Computed values

formula & symmetry & theory & calculated band gap [eV] \\
\hline
Cs2KAt3 & P-3m1 & HSE06 & 3.93 \\